According to r2SCAN+rVV10, the reaction C=C + HCl → C(Cl)-CH of one molecule with one C=C bond in amorphous carbon hydrogenated to 36 at.% H (model composition C96H54) (at one 1.32 Å bond picked as typical, with the attacked C bonded to 3 C, and the double bond's other C to 3 C at angles of 116° and 126° to the bond, at the transition state) (remark: the glass is a bond-switching model) has a Bader effective charge of the C being attacked of 0.06 e, a Bader charge, other C of the double bond of -0.01 e, a QTAIM charge of the molecule's Cl atom of -0.43 e and a partial charge (Bader) on the transferred H of 0.12 e.